DFT results

Compound; Symmetry; System; Method; Work function [eV]
Ti3P-type GeLa3; P42/n, No. 86; (120)-oriented surface; r²SCAN; 2.88